Calculated properties

Crystal  System  Functional  Remark  Result
In-Ga-Zn oxide (amorphous, 1:2:1 metal atomic ratio)  Ga atom (neighbours O at 1.83, 1.86 and 1.92 Å; H at 1.54 Å; nearest metal In at 3.09 Å; 1.54 Å from the defect) at an O vacancy holding two H (charge 0; as two H on metals; the missing O was bonded to 2 Ga and 1 Zn; nearest metals Ga at 1.7 Å, Zn at 2.6 Å, Ga at 2.6 Å, Ga at 3.1 Å and Ga at 3.1 Å)  HSE06 on r²SCAN geometries  such values missed their lab check; a learned potential made the glass; includes a lasting rearrangement of the glass  ⁷¹Ga quadrupole coupling C_Q (eQV_zz/h) -26.4 MHz; quadrupolar asymmetry parameter ηQ 0.60
amorphous oxide of Ga and Zn in the atomic ratio 1:2  Ga atom (bonded to 4 O; to 5 O without the defect; 2.11 Å from the defect) at an O vacancy (charge +2; the missing O was bonded to 1 Ga and 3 Zn; nearest metals Ga at 2.1 Å, Zn at 2.4 Å, Zn at 2.4 Å, Zn at 2.6 Å and Zn at 3.3 Å)  r²SCAN  such values missed their lab check; a learned potential made the glass; includes a lasting rearrangement of the glass  ⁷¹Ga quadrupole coupling C_Q (eQV_zz/h) 22.8 MHz; quadrupolar asymmetry parameter ηQ 0.52
amorphous In-Ga-Zn oxide (In:Ga:Zn = 1:3:2)  Ga atom (bonded to 4 O; 3.29 Å from the defect) at interstitial H (charge -1; as H on metal; nearest metals Ga at 1.6 Å, Zn at 1.8 Å, Ga at 3.1 Å, In at 3.2 Å and Ga at 3.3 Å)  r²SCAN  such values missed their lab check; a learned potential made the glass; usually not the lowest form at this charge  ⁷¹Ga quadrupole coupling C_Q (eQV_zz/h) 12.6 MHz; quadrupolar asymmetry parameter ηQ 0.11
In-Ga-Zn oxide (amorphous, 1:4:1 metal atomic ratio)  Ga atom (bonded to 6 O at 1.91 to 2.26 Å), melt-quench model no. 4, without defects  r²SCAN  such values missed their lab check; a learned potential made the glass  ⁷¹Ga quadrupole coupling C_Q (eQV_zz/h) 16.3 MHz; quadrupolar asymmetry parameter ηQ 0.55
amorphous oxide of Ga and Zn in the atomic ratio 2:1  Ga atom (bonded to 4 O; 4.00 Å from the defect) at an O vacancy holding two H (charge 0; as two H on metals; the missing O was bonded to 2 Ga and 2 Zn; nearest metals Ga at 2.2 Å, Ga at 2.4 Å, Zn at 2.5 Å, Zn at 2.6 Å and Ga at 3.6 Å)  r²SCAN  such values missed their lab check; a learned potential made the glass; the sign means little, as η is near 1  ⁷¹Ga quadrupole coupling C_Q (eQV_zz/h) 11.5 MHz; quadrupolar asymmetry parameter ηQ 0.97
amorphous In-Ga oxide (In:Ga = 1:1)  Ga atom (bonded to 4 O and 1 H; to 4 O without the defect; 1.62 Å from the defect) at an O vacancy holding two H (charge 0; as two H on metals; the missing O was bonded to 3 Ga; nearest metals Ga at 1.6 Å, Ga at 2.1 Å, Ga at 2.4 Å, In at 3.3 Å and Ga at 3.4 Å)  r²SCAN  such values missed their lab check; a learned potential made the glass; includes a lasting rearrangement of the glass  ⁷¹Ga quadrupole coupling C_Q (eQV_zz/h) -19.1 MHz; quadrupolar asymmetry parameter ηQ 0.26
a-Ga2O3  Ga atom (bonded to 4 O; 3.01 Å from the defect) at an O vacancy holding one H (charge +1; as H on metal; the missing O was bonded to 3 Ga; nearest metals Ga at 1.7 Å, Ga at 2.1 Å, Ga at 2.3 Å, Ga at 3.3 Å and Ga at 3.3 Å)  HSE06 on r²SCAN geometries  such values missed their lab check; a learned potential made the glass  ⁷¹Ga quadrupole coupling C_Q (eQV_zz/h) -15.4 MHz
amorphous InGaZnO4 (cooled at 3 K/ps)  Ga atom (bonded to 4 O at 1.82 to 1.86 Å) (the 2nd highest in coupling of 3 such), defect-free, quenched sample 6  HSE06 on r²SCAN geometries  such values missed their lab check; a learned potential made the glass; the sign means little, as η is near 1  ⁷¹Ga quadrupole coupling C_Q (eQV_zz/h) -8.5 MHz
In-Ga-Zn oxide (amorphous, 2:3:1 metal atomic ratio)  Ga atom (neighbours O at 1.86, 1.89, 2.01 and 2.17 Å; H at 1.62 Å; nearest metal In at 3.28 Å; 1.62 Å from the defect) at an O vacancy holding one H (charge -1; as H on metal; the missing O was bonded to 2 In and 2 Ga; nearest metals Ga at 1.8 Å, In at 2.4 Å, Ga at 2.5 Å, In at 3.1 Å and In at 3.3 Å)  HSE06 on r²SCAN geometries  such values missed their lab check; a learned potential made the glass; it may ionize in a larger cell; metals trap two of the electrons, and in HSE06 such forms are almost never as stable as charge +1  ⁷¹Ga quadrupole coupling C_Q (eQV_zz/h) -23.1 MHz; quadrupolar asymmetry parameter ηQ 0.54
amorphous In-Ga-Zn oxide (In:Ga:Zn = 3:2:1)  Ga atom (neighbours O at 1.84, 1.84 and 1.95 Å; H at 1.60 Å; nearest metal Zn at 2.83 Å; 1.6 Å from the defect) at an O vacancy holding one H (charge +1; as H on metal; the missing O was bonded to 1 In, 1 Ga and 2 Zn; nearest metals Ga at 1.9 Å, Zn at 2.3 Å, In at 2.5 Å, Zn at 2.6 Å and Ga at 3.2 Å)  r²SCAN  such values missed their lab check; a learned potential made the glass; includes a lasting rearrangement of the glass  ⁷¹Ga quadrupole coupling C_Q (eQV_zz/h) -20.9 MHz; quadrupolar asymmetry parameter ηQ 0.82
amorphous oxide of In and Ga in the atomic ratio 3:1  Ga atom (bonded to 5 O at 1.88 to 2.05 Å), melt-quench model no. 6, without defects  HSE06 on r²SCAN geometries  such values missed their lab check; a learned potential made the glass; the sign means little, as η is near 1  ⁷¹Ga quadrupole coupling C_Q (eQV_zz/h) -20.4 MHz
In-Ga-Zn oxide (amorphous, 4:1:1 metal atomic ratio)  Ga atom (bonded to 5 O at 1.83 to 2.15 Å), melt-quench model no. 6, without defects  HSE06 on r²SCAN geometries  such values missed their lab check; a learned potential made the glass  ⁷¹Ga quadrupole coupling C_Q (eQV_zz/h) -7.6 MHz
amorphous oxide of Ga and Zn in the atomic ratio 1:1  Ga atom (bonded to 4 O; 3.77 Å from the defect) at interstitial H (charge -1; as H on metal; nearest metals Ga at 1.6 Å, Zn at 1.7 Å, Zn at 2.7 Å, Ga at 2.7 Å and Ga at 3.2 Å)  LAK on r²SCAN geometries  such values missed their lab check; a learned potential made the glass; usually not the lowest form at this charge; includes a lasting rearrangement of the glass  ⁷¹Ga quadrupole coupling C_Q (eQV_zz/h) 22.4 MHz
amorphous In-Ga-Zn oxide (In:Ga:Zn = 3:1:1)  Ga atom (bonded to 5 O at 1.85 to 2.23 Å), defect-free, quenched sample 7  HSE06 on r²SCAN geometries  such values missed their lab check; a learned potential made the glass  ⁷¹Ga quadrupole coupling C_Q (eQV_zz/h) 13.8 MHz
amorphous oxide of Ga and Zn in the atomic ratio 5:1  Ga atom (bonded to 4 O at 1.82 to 1.88 Å) (the lower in coupling of 2 such), melt-quench model no. 3, without defects  HSE06 on r²SCAN geometries  such values missed their lab check; a learned potential made the glass  ⁷¹Ga quadrupole coupling C_Q (eQV_zz/h) -21.2 MHz
In-Ga-Zn oxide (amorphous, 1:1:4 metal atomic ratio)  Ga atom (bonded to 4 O; 3.94 Å from the defect) at interstitial H (charge -1; as a hydroxyl; nearest metals Zn at 2.3 Å, Zn at 2.5 Å, Zn at 2.5 Å, Zn at 2.6 Å and Zn at 2.9 Å)  LAK on r²SCAN geometries  such values missed their lab check; a learned potential made the glass; metals trap two of the electrons, and in HSE06 such forms are almost never as stable as charge +1; includes a lasting rearrangement of the glass  ⁷¹Ga quadrupole coupling C_Q (eQV_zz/h) 19.5 MHz